First-principles data

Within r2SCAN with HSE06 band edges, tantalum diboride on AlGaN$_2$ (10$\bar{1}$0) (remark: this method failed its lab check) is found to have a φ$_{Bn}$ of 1.16 eV and a φ$_{Bp}$ of 3.03 eV.
antimony (0001) deposited on indium arsenide (111)A was studied in r2SCAN+rVV10 with HSE06 band edges (remark: this method failed a lab check: a barrier's change between two metals on one substrate), where its φ$_{Bn}$ equals 0.07 eV and its φ$_{Bp}$ equals 0.22 eV.
Within r2SCAN+rVV10 with HSE06 band edges, a niobium nitride (100) contact to antimony telluride monolayer (remark: this method failed a lab check: a barrier's change between two contacts, against spectra) is found to have a φ$_{Bn}$ of -0.432 eV and a φ$_{Bp}$ of 1.166 eV.
Within r2SCAN+rVV10 with HSE06 band edges, a dicalcium nitride contact to tungsten diselenide monolayer (remark: this method failed a lab check: a barrier's change between two contacts, against spectra) is found to have a φ$_{Bn}$ of 0.633 eV and a φ$_{Bp}$ of 1.116 eV.